Simulation summary

Task: estimate the DFT-r2SCAN result for Si: silicon with 2 B added and 3 Si removed, in charge state −1, structure 96c0c8.
Answer: total energy change from the initial state -0.43 eV